Simulation summary

| formula | case | functional | local spin population from Voronoi analysis [electrons] | integrated d spin density inside the atomic PAW sphere [electrons] |
|---|---|---|---|---|
| monoclinic hafnium dioxide | C-Ta pair (C_O–Ta_Hf), charge -2, spin 1/2, on the O site with 4 Hf at a mean 2.20 Å, about C1 symmetry, nucleus: Hf with 7 O at 2.05 to 2.27 Å, 3.4 Å from the atom with the most spin | HSE06 | 0.009 | 0.008 |